First-principles data

trigonal HfPtS₆V (P3m1) / r²SCAN+rVV10 / formation energy -1.13 eV per atom
orthorhombic Ga₂LaPdSi (Imm2) / DFT (PBEsol) / formation energy -0.78 eV per atom